Calculated properties

Crystal; Symmetry; Functional; Result
NaMnSeS; Pmmn; DFT-r2SCAN; "electron density of states mass 2.8 m_e; effective density of conduction states at 300 K 1.2e+20 per cm³; distance to the next conduction band of its spin 0.04 eV; hole mass 0.62 m_e; hole density of states mass 1.1 m_e; effective density of valence states at 300 K 3e+19 per cm³"
K₂MnNp₂Se₆; C2/m, No. 12; r²SCAN+rVV10; "electron density of states mass 18 m_e; effective density of conduction states at 300 K 2e+21 per cm³; distance to the next conduction band of its spin 0.01 eV; hole mass 14 m_e; hole density of states mass 11 m_e; effective density of valence states at 300 K 8.7e+20 per cm³"
NaAgPtF₆; P-31c, No. 163; DFT-r2SCAN; "electron density of states mass 5.4 m_e; effective density of conduction states at 300 K 3.1e+20 per cm³; distance to the next conduction band 0.11 eV; hole mass 3.5 m_e; hole density of states mass 9.1 m_e; effective density of valence states at 300 K 6.9e+20 per cm³"
K₃U₂ZrO₉; P3m1, No. 156; r²SCAN+U; "electron density of states mass 28 m_e; effective density of conduction states at 300 K 3.7e+21 per cm³; distance to the next conduction band of its spin 0.44 eV; distance to the conduction bottom of the other spin 0.03 eV; hole density of states mass 26 m_e; effective density of valence states at 300 K 3.3e+21 per cm³"
Na2YNpTe4; P2/m; r²SCAN+rVV10; "electron density of states mass 0.99 m_e; effective density of conduction states at 300 K 2.5e+19 per cm³; distance to the next conduction band of its spin 0.00 eV; hole mass 1.1 m_e; hole density of states mass 1.2 m_e; effective density of valence states at 300 K 3.4e+19 per cm³"
Rb2NaHfOF5; I4mm; DFT-r2SCAN; "electron density of states mass 0.51 m_e; effective density of conduction states at 300 K 9.2e+18 per cm³; distance to the next conduction band 0.40 eV; hole mass 5.1 m_e; hole density of states mass 9.7 m_e; effective density of valence states at 300 K 7.5e+20 per cm³"
SrSn2Br6·5H2O; C2/c; r²SCAN+rVV10; "electron density of states mass 4.5 m_e; effective density of conduction states at 300 K 2.4e+20 per cm³; distance to the next conduction band 0.07 eV; hole mass 4.0 m_e; hole density of states mass 5.7 m_e; effective density of valence states at 300 K 3.4e+20 per cm³"
C₇H₁₀N₂; P2₁/c, No. 14; r²SCAN+rVV10; "electron density of states mass 5.7 m_e; effective density of conduction states at 300 K 3.4e+20 per cm³; distance to the next conduction band 0.00 eV; hole mass 14 m_e; hole density of states mass 11 m_e; effective density of valence states at 300 K 9.5e+20 per cm³"
BaPt₂S₃; P4₁2₁2, No. 92; DFT-r2SCAN; "electron density of states mass 1.3 m_e; effective density of conduction states at 300 K 3.8e+19 per cm³; distance to the next conduction band 0.00 eV; hole mass 6.0 m_e; hole density of states mass 8.3 m_e; effective density of valence states at 300 K 6e+20 per cm³"
RbCu₃S₂; C2/m, No. 12; DFT-r2SCAN; "electron density of states mass 0.29 m_e; effective density of conduction states at 300 K 3.9e+18 per cm³; distance to the next conduction band 0.64 eV; hole mass 0.85 m_e; hole density of states mass 2.8 m_e; effective density of valence states at 300 K 1.2e+20 per cm³"
H₃PO₃; Pna2₁, No. 33; r²SCAN+rVV10; "electron density of states mass 5.0 m_e; effective density of conduction states at 300 K 2.8e+20 per cm³; distance to the next conduction band 0.00 eV; hole mass 8.6 m_e; hole density of states mass 8.4 m_e; effective density of valence states at 300 K 6.1e+20 per cm³"
Yb₂Te₄SO₁₄; P-1, No. 2; DFT-r2SCAN; "electron density of states mass 22 m_e; effective density of conduction states at 300 K 2.5e+21 per cm³; distance to the next conduction band of its spin 0.27 eV; hole mass 9.1 m_e; hole density of states mass 8.3 m_e; effective density of valence states at 300 K 6e+20 per cm³"
K₂Mg₂PoO₆; C2/m, No. 12; DFT-r2SCAN; "electron density of states mass 0.74 m_e; effective density of conduction states at 300 K 1.6e+19 per cm³; distance to the next conduction band 3.75 eV; hole mass 5.0 m_e; hole density of states mass 4.8 m_e; effective density of valence states at 300 K 2.6e+20 per cm³"
MgZn₂Cl₆; Ibam, No. 72; r²SCAN+rVV10; "electron density of states mass 0.46 m_e; effective density of conduction states at 300 K 7.8e+18 per cm³; distance to the next conduction band 0.95 eV; hole mass 4.6 m_e; hole density of states mass 5.5 m_e; effective density of valence states at 300 K 3.2e+20 per cm³"
alpha-MnMoO4-type CrVO4; C2/m; r²SCAN+U; "electron density of states mass 9.1 m_e; effective density of conduction states at 300 K 6.9e+20 per cm³; distance to the next conduction band of its spin 0.00 eV; hole mass 12 m_e; hole density of states mass 12 m_e; effective density of valence states at 300 K 1e+21 per cm³"
Zn₂TeSe; I-42d, No. 122; r²SCAN+rVV10; "electron density of states mass 0.12 m_e; effective density of conduction states at 300 K 1e+18 per cm³; distance to the next conduction band 0.97 eV; hole mass 0.59 m_e; hole density of states mass 0.86 m_e; effective density of valence states at 300 K 2e+19 per cm³"
SnGeF6; C2/c; DFT-r2SCAN; "electron density of states mass 1.1 m_e; effective density of conduction states at 300 K 2.9e+19 per cm³; distance to the next conduction band 0.64 eV; hole mass 6.2 m_e; hole density of states mass 14 m_e; effective density of valence states at 300 K 1.3e+21 per cm³"
Na₃AlBr₆; Cmc2₁, No. 36; r²SCAN+rVV10; "electron density of states mass 0.39 m_e; effective density of conduction states at 300 K 6.2e+18 per cm³; distance to the next conduction band 1.01 eV; hole mass 6.5 m_e; hole density of states mass 7.1 m_e; effective density of valence states at 300 K 4.8e+20 per cm³"
Rb₂CeNpS₄; P2/m, No. 10; r²SCAN+rVV10; "electron density of states mass 0.99 m_e; effective density of conduction states at 300 K 2.5e+19 per cm³; distance to the next conduction band of its spin 0.02 eV; hole density of states mass 25 m_e; effective density of valence states at 300 K 3.1e+21 per cm³; distance to the next valence band of its spin 0.41 eV"
PbCH5SBr3; Pm; DFT-r2SCAN; "electron density of states mass 0.59 m_e; effective density of conduction states at 300 K 1.1e+19 per cm³; distance to the next conduction band 0.01 eV; hole mass 0.24 m_e; hole density of states mass 0.23 m_e; effective density of valence states at 300 K 2.9e+18 per cm³"
CaB₁₂C₂; Imma, No. 74; DFT-r2SCAN; "electron density of states mass 0.53 m_e; effective density of conduction states at 300 K 9.8e+18 per cm³; distance to the next conduction band 1.70 eV; hole mass 1.2 m_e; hole density of states mass 2.3 m_e; effective density of valence states at 300 K 8.8e+19 per cm³"
Cu₃I₂Cl; Imm2, No. 44; r²SCAN+rVV10; "electron density of states mass 0.21 m_e; effective density of conduction states at 300 K 2.5e+18 per cm³; distance to the next conduction band 2.22 eV; hole mass 0.99 m_e; hole density of states mass 1.4 m_e; effective density of valence states at 300 K 4.2e+19 per cm³"
CsMn₂PuBr₈; R-3, No. 148; r²SCAN+U+rVV10; "electron density of states mass 23 m_e; effective density of conduction states at 300 K 2.8e+21 per cm³; distance to the next conduction band of its spin 0.01 eV; hole density of states mass 20 m_e; effective density of valence states at 300 K 2.3e+21 per cm³; distance to the next valence band of its spin 0.20 eV"
sulfur dichloride; P2₁2₁2₁, No. 19; r²SCAN+rVV10; "electron density of states mass 3.2 m_e; effective density of conduction states at 300 K 1.4e+20 per cm³; distance to the next conduction band 0.00 eV; hole mass 17 m_e; hole density of states mass 17 m_e; effective density of valence states at 300 K 1.8e+21 per cm³"